DFT results

LAK run on TaBiCa₂O₆ (space group R-3, #148), neutral native oxygen interstitial, 30-atom simulation cell, with respect to the elemental phases (remark: doubtful: it includes the strain energy of another functional's geometry) finished: defect formation enthalpy ΔH_f = 0.16 eV